Formula, Space group, Functional, Remark, Mixing enthalpy with respect to P63/mmc CaAuP and P63/mmc CaAgP [meV atom⁻¹]
Ca2AgAuP2, C2/m, optB88-vdW, doubtful: it includes the strain energy of another functional's geometry, 3.928